Simulation summary

- M-type LuTaO4 (space group C2/c), -2.4% biaxial strain in the (001) plane, other dimensions held: r²SCAN+SOC energy relative to the unstrained cell 17.54 meV/atom, mean in-plane stress, positive in tension -10.57 GPa
- monoclinic Mo<sub>3</sub>S<sub>3</sub>Se<sub>2</sub>Te (space group Cm), under biaxial strain of -1.5% in the (001) plane: MACE-MPA-0+D3(BJ) (machine-learned potential) energy relative to the unstrained cell 6.993 meV/atom, mean in-plane stress, positive in tension -3.893 GPa
- rhombohedral potassium niobate (space group R3m), (0001) plane strained biaxially by +2%, remaining dimensions unchanged: LAK energy relative to the unstrained cell 8.662 meV/atom, mean in-plane stress, positive in tension 5.323 GPa
- trigonal Sc<sub>2</sub>GaN<sub>3</sub> (space group P-3m1), under biaxial strain of +0.5% in the (0001) plane: PBEsol energy relative to the unstrained cell 0.720 meV/atom, mean in-plane stress, positive in tension 2.495 GPa